| Crystal | Space group | Case | Theory | Lowest zone-center optical phonon frequency (negative if imaginary) [cm-1] |
|---|---|---|---|---|
| MoSSe | - | sheet | vdW-DF-cx | 203.4 |
| S3Sb2 | R-3m | - | LDA | 63.64 |